Formula	Case	Functional	Remark	Core-level N 1s binding energy (from the vacuum level of the adsorbate-free surface, calibrated to one measured line) [eV]
hydroxylated monoclinic HfO2(-111), with 2.3 terminal OH and 2.3 bridging OH per nm²	N atom (bonded to 2 C and Si, and to Hf of the surface; one of 2 alike) of intact adsorbed SiH2(NEt2)2, coverage 0.57 per nm²	HSE06 ΔSCF on r2SCAN+rVV10 geometries	its lab check passed, but had no case like this	402.90
α-cristobalite SiO2(101) with a surface NH2 density of 4.9 nm⁻²	surface N atom (bonded to H and Si, and to Zr of the adsorbate; accepting an H bond from N; level with the adsorbate-free surface's top heavy atom) beside the adsorbed product of the step N-H* + Zr(NMe2)4 → N-Zr(NMe2)3* + HNMe2, areal coverage of 0.61 per square nanometer	r2SCAN ΔSCF on r2SCAN+rVV10 geometries	its lab check passed, but had no case like this; one of several forms of this termination; the surface is metastable, as it has a lower form; the product may have lower forms	401.19